F7FeTc (No. 8)
functional: r2SCAN+U
net magnetization: 0.22 μB per atom